Calculated properties

| Crystal | Space group | System | Functional | Remark | Result |
|---|---|---|---|---|---|
| Sr<sub>2</sub>Ir<sub>4</sub>SnSb<sub>3</sub> | No. 21 | germanium on the antimony site (Ge<sub>Sb</sub>) (5-fold site), 1 in 9 | HSE06 | - | density of electronic states g(E) within roughly 0.4 eV on either side of the Fermi level 0.385 states/eV per atom |
| TiTaC | No. 156 | neutral carbon vacancy (V<sub>C</sub>), 27-atom cell | PBEsol | - | density of electronic states g(E) within roughly 0.4 eV on either side of the Fermi level 0.744 states/eV per atom |
| Co2AlSi2 | P-3m1 | Nb substituting for Al, 1 in 6 | HSE06 | - | density of electronic states g(E) within roughly 0.4 eV on either side of the Fermi level 0.187 states/eV per atom |
| Hf<sub>4</sub>Cr<sub>2</sub>CN<sub>5</sub> | No. 164 | neutral hafnium vacancy (V<sub>Hf</sub>) (next to 3 C and 3 N), 48-atom cell | r2SCAN | - | density of electronic states g(E) within roughly 0.4 eV on either side of the Fermi level 0.244 states/eV per atom; DOS spin polarization near E<sub>F</sub> 8.97 %; M<sub>tot</sub> per cell 21.88 Bohr magnetons; max. atomic spin moment m<sub>s</sub> 2.641 Bohr magnetons |
| Ti6C2NO3 | C2/m | neutral O vacancy (site 2 of 2), 36-atom cell | HSE06 | - | density of electronic states g(E) within roughly 0.4 eV on either side of the Fermi level 0.336 states/eV per atom |
| MoFeMn2O6 | R3 | P-for-O substitution (PO) (site 1 of 2), site fraction 1/24 | r2SCAN | doubtful: the cell isn't fully relaxed | density of electronic states g(E) within roughly 0.4 eV on either side of the Fermi level 0.310 states/eV per atom; DOS spin polarization near E<sub>F</sub> -51.76 %; M<sub>tot</sub> per cell 42.79 Bohr magnetons; max. atomic spin moment m<sub>s</sub> 4.105 Bohr magnetons |
| TaCu<sub>3</sub>Zn<sub>2</sub> | No. 123 | neutral copper-on-tantalum antisite defect (Cu<sub>Ta</sub>), 24-atom cell | HSE06 | - | density of electronic states g(E) within roughly 0.4 eV on either side of the Fermi level 0.328 states/eV per atom |
| PuNTe | No. 129 | - | LDA | - | density of electronic states g(E) within roughly 0.4 eV on either side of the Fermi level 1.849 states/eV per atom; DOS spin polarization near E<sub>F</sub> 71.86 %; max. atomic spin moment m<sub>s</sub> 3.526 Bohr magnetons |